DFT results

Formula  Case  Functional  Remark  N–H separation at charge state 0 [Å]  Harmonic-approximation N-H stretch wavenumber ν̃ at q = 0 [cm^-1]  N-H stretch wavenumber with anharmonic correction, charge 0 [cm^-1]  Harmonic N–D stretching frequency, charge state 0 [cm^-1]  Anharmonic N-D stretch wavenumber at charge state 0 [cm^-1]
Mg on Ga's site with added H near the interface of Si3N4 on the polar faces of Al0.25Ga0.75N  3.1 Å into the Al0.25Ga0.75N from interface 1, the metal face, (0001), of Al0.25Ga0.75N against Si3N4  r²SCAN  one site in one model; its depth differs with its charge; this method missed its lab check  1.024  3378  3219  2468  2383